Calculated properties

With B3LYP-D4/C-PCM, we obtain for the fourth transition state in the aqueous oxidation of the Ge-Si bond of Ge(SiH3)(OH)2-SiH3 (a cluster model of SiGe) by H2O2 (no further explicit waters, etchant at 1 mol/L, multistep oxidation; at this point: Ge-O forms, O-O breaks and H transfer) a Ge–Si_LG distance (LG: leaving group) of 4.371 Å, an imaginary frequency magnitude of 489 cm⁻¹, a length of the partially formed Ge-O bond of 2.158 Å and an attack angle relative to the bond to the leaving group of 25 deg. Calculations on the reaction H2* + Cl* → HCl* + H* on Al-terminated Al3Ti(110) precovered with 11.4 Cl per nm² (supercell area of 1.4 nm²) with r²SCAN+rVV10//rev-vdW-DF2 (remark: not checked against measurements; the surface itself rearranges; an adsorbed state may be short-lived; the layer rearranges into a lower form than its reference; the layer has a lower arrangement that the search missed; may include a further rebuilding of the surface) yield a ΔE_r (each adsorbed species calculated separately) of 0.17 eV. Calculations on the gas-phase protolysis TaH2Cp2F + HF → TaHCp2F2 + H2 with transition-state theory with Eckart tunneling on PBE0-D3(BJ)//ωB97X-D3(BJ) (remark: the same calculation in ωB97M-V missed its lab check on rates) yield a log10 rate constant (cm3 molecule-1 s-1, 100 °C, high-P limit) of -20.5, a log10 rate constant (cm3 molecule-1 s-1, 200 °C, high-P limit) of -18.9, a log10 rate constant (cm3 molecule-1 s-1, 300 °C, high-P limit) of -17.9 and a log10 rate constant (cm3 molecule-1 s-1, 400 °C, high-P limit) of -17.1. With DFT (r2SCAN), we obtain for a nearest-neighbor H_i–V_Te pair in CdTe (lowest-energy structure taken separately for each charge) (remark: not checked against measurements) a (-/+) CTL above the VBM of 1.10 eV, a rate of change with pressure of E_T − E_V for the (+1/-1) level of -127 meV/GPa and a pressure coefficient of E_C − ε(+1/-1) of 207 meV/GPa. Calculations on a C atom (bonded to 2 H, N and C; one of 6 alike) of intact adsorbed Ta(NtBu)(NEt2)3 on amorphous Al2O3 bearing 7.2 OH groups per square nanometer (adsorbate coverage of 0.45 per nm²) with r²SCAN ΔSCF on r²SCAN+rVV10 geometries (remark: not checked against measurements; one small patch, and a learned potential made the glass; the surface is metastable, as it has a lower form; at best metastable, as a reacted form is lower) yield a core-level C 1s binding-energy shift (relative to C bonded to 2 H, N and C in gaseous Ta(NtBu)(NEt2)3, a mean over 6 such atoms) of -0.83 eV, an initial-state part of the C 1s shift (relative to C bonded to 2 H, N and C in gaseous Ta(NtBu)(NEt2)3, a mean over 6 such atoms) of -0.16 eV and a final-state (screening) part of the C 1s shift (relative to C bonded to 2 H, N and C in gaseous Ta(NtBu)(NEt2)3, a mean over 6 such atoms) of -0.67 eV. Calculations on solid Zn(C8H14NO)2 (C8H14NO has SMILES CCCN=C(C)C=C(C)[O-]) (molecular solid, SG C2, 2 f.u./primitive cell) with PBE0-D4//rev-vdW-DF2 (remark: the same calculation in rev-vdW-DF2 missed its lab check on differences between like compounds) yield a subl. enthalpy (298 K) of 123.2 kJ mol⁻¹. Calculations on cubic BeSe (space group F-43m) (under uniaxial tension along [110], all other stress components relaxed) with RPBE yield a true stress at 1% elongation of 1.27 GPa, a true stress at 2.5% elongation of 3.02 GPa, a true stress at 5% elongation of 5.61 GPa, a true stress at 7.5% elongation of 7.79 GPa, a true stress at 10% elongation of 9.61 GPa and a true stress at 12.5% elongation of 11.1 GPa. With DFT-PBEsol, we obtain for a superlattice of alternating (111) layers of rock-salt MgO and ZnO (2/1 cation-layer stacking, stress-free) (remark: not checked against measurements) a formation energy from 0.667 MgO (rock salt) + 0.333 ZnO (wurtzite) of 70.9 meV per formula unit. Calculations on the encounter complex in the gas-phase protolytic reaction of Sn(CH3O)2Cl2 with CH3OH yielding Sn(CH3O)3Cl and HCl (singlet spin state) with ωB97M-V//ωB97X-D3(BJ) (remark: not checked against measurements) yield a H_rel (298 K, separated reactants as zero) of -57.9 kJ mol⁻¹. With ωB97M-V/SMD//B3LYP-D4 with no outer waters and a literature proton hydration energy, we obtain for the aqueous half-reaction [Co(C10H12N2O8)]⁻ + H2O + e⁻ ⇌ [Co(C10H12N2O8)(H2O)]²⁻ (ligand, in any protonation state: ethylenediaminetetraacetate) (remark: this method missed its lab check; the method's mean absolute error on like measurements is 0.49 V) a standard reduction potential on the SHE scale of 0.36 V. Calculations on a free-standing (001) slab of antipolar orthorhombic (Pbca) ZrO2 with 6 cation layers (indexing cell: 10.1 × 5.3 × 5.1 Å, surfaces: bare, defects per 53 Å² cell: 2 Gd_Zr and 1 V_O, dopant position: second cation layer) with one-shot HSE06 on r²SCAN+rVV10 orbitals and geometries (remark: the same calculation in r2SCAN+rVV10 missed its lab check; the doped film is only metastable with the dopants in the middle; includes a rearrangement of a face with the dopants in the middle) yield a segregation energy E_seg relative to the centre of the film (negative if favourable) of -0.594 eV per Gd. With DD-RSH-CAM, we obtain for an Ir_Ti center in tetragonal perovskite PbTiO3 a highest stable charge state of 2 e.